DFT results

Formula	Case	Method	Remark	Result
clean Co(0001) single-crystal surface	ordered monolayer of the carboxylic acid C3H6O2 (R-COOH → RCOO* + ½ H2, R = ethyl), Γ = 3.81 molecules nm⁻², 1/cell	rev-vdW-DF2	not checked against measurements; uncertain by about 0.2 μB	coating-induced spin moment change of the ferromagnetic slab -0.1 μB per molecule
one H atom captured in an O vacancy in a-InGaZnO_x (In:Ga:Zn = 2:3:1)	mean over 3 sites with 1 In + 2 Ga + 1 Zn around the site	DFT-HSE06	a learned potential made the glass; not checked against measurements; in r2SCAN it would probably ionise first at some sites	ΔE‡ of the lowest-barrier hop from H on metal to hydroxyl, defect charge +1 1.77 eV; minimum one-step diffusion barrier for H hopping between metal neighbors in the +1 charge state 0.90 eV
the reaction CH3C(C)N* → CH3CC* + N* on Mo(321)	-	r2SCAN+rVV10//rev-vdW-DF2	the same calculation in rev-vdW-DF2 missed its lab check	activation energy (Ea) relative to the adsorbed reactant state 0.94 eV
Co(CH₃N(CH₂)CH₂CH₂N(CH₃)CH₃)Cl₂* → CoCl₂* + CH₃N(CH₂)CH₂CH₂N(CH₃)CH₃* over the Co/Si-terminated CoSi (100) surface	-	optB88-vdW//rev-vdW-DF2	this method puts whole depositions too far uphill	reaction energy E_rxn, non-interacting separate adsorbates -0.36 eV
Heusler AlCu₂Ti	-	r2SCAN + Boltzmann transport	this method missed its lab check	electron mean free path at 295 K, ρλ/ρph 7.41 nm; current-weighted electron MFP at 295 K 7.60 nm
GeH(AsH₃) + H⁻ channel of DEA to gaseous GeH₂(AsH₃)	-	ωB97M-V//ωB97X-D3(BJ)	not checked against measurements	Eth (thermochemical, 0 K) 2.17 eV
an extra H atom in amorphous Ta50N32O18	mean over cells, without zero-point energy	DFT-r2SCAN	not checked against measurements; for H in metallic glasses such barriers are mostly above the measured ones; a learned potential made the glass	permeability activation energy EΦ per atom referenced to H₂(g) 0.61 eV; diffusion activation energy 1.25 eV
gaseous RuO2Br2	name: dibromodioxoruthenium	B2GP-PLYP-D3(BJ)//ωB97X-D3(BJ)	not checked against measurements; spin-contaminated	vertical ionization energy 10.83 eV; adiabatic ionization potential 10.57 eV